DFT results

We ran PBE on HfTi3Si2Ge2 (Pm, monoclinic) and found that its atomic volume is 16.2 A^3/atom. When Fe2Co4PbSi (R-3m, rhombohedral) is calculated with PBE, the density of states within about 0.2 eV of the Fermi energy is 0.630 states/eV per atom, the spin polarization ratio near the Fermi energy is -25.66 % and the maximum site-projected spin moment is 2.735 Bohr magnetons.